Computed values

Crystal, Space group, Theory, Remark, Mean density of states in a window of roughly ±0.4 eV centred on EF [states/eV per atom]
NbS2TaTe2, P-6m2, PBE, doubtful, 0.783